DFT results

Task: estimate the r2SCAN meta-GGA result for Ti3Ni2Al (Pmc21).
Answer: V$_{zz}$(Al) 1.12 ×10²¹ V/m², (V$_{xx}$ − V$_{yy}$)/V$_{zz}$ at the Al site 0.36, absolute value of eQV_zz/h at the aluminum nucleus 3.96 MHz and highest nuclear quadrupole resonance frequency of aluminum 1.16 MHz